## YPdIn4 (Cmcm, #63)
r²SCAN results
electronic density of states at the Fermi level N(E_F): 0.26 per eV per atom

## Y2PdPt4Al3 (P-4m2, #115)
r²SCAN results
electronic density of states at the Fermi level N(E_F): 0.37 per eV per atom

## MgRh2Al2 (P4/mbm)
r²SCAN results
electronic density of states at the Fermi level N(E_F): 0.28 per eV per atom

## Hf4SnGeN2 (P-6m2, #187)
r²SCAN results
electronic density of states at the Fermi level N(E_F): 0.36 per eV per atom

## BaAu2GaSi (P4/nmm, #129)
r²SCAN results
electronic density of states at the Fermi level N(E_F): 0.46 per eV per atom

## Y8PdS3 (P63mc, #186)
r²SCAN+rVV10 results
electronic density of states at the Fermi level N(E_F): 0.60 per eV per atom

## NiCu5In2 (P4/mmm, #123)
r²SCAN results
electronic density of states at the Fermi level N(E_F): 0.36 per eV per atom

## Y5Sc5Si6 (Amm2, #38)
r²SCAN results
electronic density of states at the Fermi level N(E_F): 0.58 per eV per atom